Calculated properties

tetragonal Cs₅AgCl₄ (I4/mmm), uniaxial [001] strain of +1.6%, laterally clamped; PBEsol+D3(BJ); strain energy per atom 1.025 meV per atom; uniaxial stress (tension positive) 0.560 GPa
monoclinic VMoNbS₆ (Cm), +2% biaxial strain parallel to (001); HSE06+D3(BJ); strain energy per atom 12.01 meV per atom; avg. in-plane stress (+ = tension) 5.576 GPa
monoclinic AgNCO (P2₁/m), under biaxial strain of +2% in the (001) plane, other dimensions fixed; rVV10; strain energy per atom 1.482 meV per atom; avg. in-plane stress (+ = tension) 0.748 GPa
rhombohedral ordered ZnS₀.₂Se₀.₈ (R3m), under biaxial strain of +2.4% in the (112̄0) plane, other dimensions fixed; PBEsol; strain energy per atom 11.73 meV per atom; avg. in-plane stress (+ = tension) 3.427 GPa
tetragonal hafnium(IV) oxide, uniaxial [110] strain of -1%; PET-OMat-S (machine-learned potential); strain energy per atom 1.511 meV per atom; uniaxial stress (tension positive) -4.277 GPa
tetragonal copper aluminum selenide (CuAlSe₂) (P4₂/m), +2.25% biaxial strain parallel to (001); PBEsol; strain energy per atom 2.090 meV per atom; avg. in-plane stress (+ = tension) 0.541 GPa
orthorhombic MoCo₂ (Immm), +2% biaxial strain parallel to (001); PET-OMat-S (machine-learned potential); strain energy per atom 12.38 meV per atom; avg. in-plane stress (+ = tension) 7.869 GPa
Li5NBr2 (Immm), +3.38% shear strain between [010] and [100]; PET-OMat-S (machine-learned potential); strain energy per atom 1.332 meV per atom; shear stress component 0.734 GPa
trigonal PbCdSnS₃ (P3m1), -1.5% biaxial strain parallel to (0001); SevenNet-0 (machine-learned potential); strain energy per atom 2.539 meV per atom; avg. in-plane stress (+ = tension) -1.109 GPa
orthorhombic ordered In₀.₂₅Ga₀.₅Al₀.₂₅As (Amm2), uniaxial [100] strain of -3%, laterally clamped; r2SCAN-L; strain energy per atom 9.190 meV per atom; uniaxial stress (tension positive) -4.016 GPa
monoclinic ordered Ga₀.₅Al₁.₅NP (Pm), uniaxial [001] strain of +4.5%, laterally clamped; LDA; strain energy per atom 18.81 meV per atom; uniaxial stress (tension positive) 9.148 GPa
SrZnO2 (R-3m), +2.4% biaxial strain in the (0001) plane, other dimensions held; r²SCAN; strain energy per atom 7.073 meV per atom; avg. in-plane stress (+ = tension) 2.567 GPa